DFT results

With DFT (PBE), we obtain for cubic Ag2CoSn in No. 225 (remark: doubtful: the run may have ended in a false, metastable or unconverged electronic or spin state) a V/N of 18 Å3/atom.
With DFT (PBEsol), we obtain for monoclinic ScGaSi2O7 in No. 5 (under 10 GPa pressure) a V/N of 10 Å3/atom.
With PET-OMat-S (machine-learned potential), we obtain for Cr2CN in P-6m2 (+2.4% biaxial strain in the (10-10) plane) a V/N of 8 Å3/atom.
In the lab, Au (Fm-3m) shows a bulk modulus of 165 GPa. With DFT (PBEsol), we obtain for fcc Au a K0 of 174 GPa.